{"compound": "ordered Cd0.75Hg0.25Se", "space_group": "Pm", "system": "-1.2% biaxial strain parallel to (100)", "method": "LDA", "V/N [Å³ per atom]": 27}
{"compound": "Mg6GeO8", "space_group": "Fm-3m", "system": "+1.6% biaxial strain parallel to (001)", "method": "rigid-ion Morse (force field)", "V/N [Å³ per atom]": 10}